Computed values

| Formula | Space group | Method | Bulk modulus K [GPa] | experimental value |
|---|---|---|---|---|
| La$_3$InS | Pm$\bar{3}$m, no. 221 | LDA | 60 | - |
| Fe$_{10}$SiGe | C2/m, no. 12 | PBEsol | 224 | - |
| YGaO2S | P4mm | SevenNet-l3i5+D3(BJ) (machine-learned potential) | 99 | - |
| PtRuLa2Si6 | #38 | PBEsol | 127 | - |
| CdHgZn$_4$Te$_6$ | P3m1, no. 156 | PET-OMat-S+D3(BJ) (machine-learned potential) | 44 | - |
| monoclinic aluminum niobate | - | PBEsol | 187 | - |
| TiAlC$_2$ | P4/mmm, no. 123 | PBEsol | 226 | - |
| TaFeNiAl | F$\bar{4}$3m, no. 216 | HSE06 | 194 | - |
| cadmium sulphide | Cmc2$_1$, no. 36 | PET-OMAD-S (machine-learned potential) | 60 | CdS (hexagonal, P63mc): bulk modulus = 59 GPa (polycrystal, 293 K) |
| CuGa$_3$As$_2$Se$_2$ | P$\bar{4}$m2, no. 115 | LDA | 76 | - |
| Ca$_2$O$_2$BrCl$_2$ | C2/m, no. 12 | PBEsol | 35 | - |
| CsNaTe | P$\bar{6}$m2, no. 187 | vdW-DF3-opt1 | 16 | - |
| Nb$_2$Ta$_2$CN$_3$ | P3m1, no. 156 | PET-MAD-S 1.6 (machine-learned potential) | 266 | - |
| Sc$_4$RuIr$_3$ | Im$\bar{3}$m, no. 229 | r²SCAN | 175 | - |
| In$_3$BAs$_3$Sb | Pm, no. 6 | SOGGA | 59 | - |
| Cu$_3$AsSe$_3$S | R3m, no. 160 | PBEsol | 75 | - |
| CsLaSe$_2$ | R$\bar{3}$m, no. 166 | PET-OMAD-S (machine-learned potential) | 32 | - |
| CaScPt$_2$Zn | I$\bar{4}$m2, no. 119 | SevenNet-0 (machine-learned potential) | 89 | - |
| LaGaSiN | P4/nmm, no. 129 | PET-OMat-S (machine-learned potential) | 80 | - |
| RuIrGe$_2$ | Pmc2$_1$, no. 26 | SevenNet-l3i5 (machine-learned potential) | 190 | - |
| WMo$_3$Ru$_4$ | P$\bar{6}$m2, no. 187 | MACE-MPA-0 (machine-learned potential) | 276 | - |
| Co$_2$Zn$_2$Ge | P$\bar{3}$m1, no. 164 | PBEsol | 151 | - |
| Cu$_8$PdPt | P4/m, no. 83 | PBEsol | 183 | - |
| Al$_5$P$_2$Sb$_3$ | Imm2, no. 44 | PET-MAD-S 1.6 (machine-learned potential) | 60 | - |